First-principles data

At the DFT (PBEsol) level, the (11-20) surface of bismuth antimonide (R3m, No. 160) (6.7 Å thick film) shows an E_vac − E_CBM of 4.35 eV.
According to PBE0@PBE, a (001) film of SnO2 (about 8 Å thick) has an E_vac − E_CBM of 5.39 eV.
At the DFT-LDA level, the (11-20) surface of Ge4Si3C (P3m1, No. 156) (3.7 Å thick film) shows an E_vac − E_CBM of 4.34 eV.
At the HSE03 level, a sheet of 2H-SnS2 (P-3m1) (4 layers) shows an E_vac − E_CBM of 5.05 eV. Experiment gives SnS2 (P-3m1) an electron affinity of 4.24 eV.